Calculated properties

According to r2SCAN+D3(BJ), W2S3Se in Cm has a lattice constant a of 12.71 Å, a b-axis length of 3.203 Å and a c-axis length of 5.542 Å.
According to PBE, the (010) facet of orthorhombic CoTe2 (12.6 Å film) has a surface energy σ of 0.33 J/m2.
At the r2SCAN level, a N_O center (next to 1 W) in tetragonal WO3 in P4/ncc, no. 130 (8.33% N) shows a total spin moment m_s of the cell of 1 μ_B.
According to PBE, TiWRh2 in P4/mmm, no. 123 has an atomic volume of 15.0 Å³ per atom.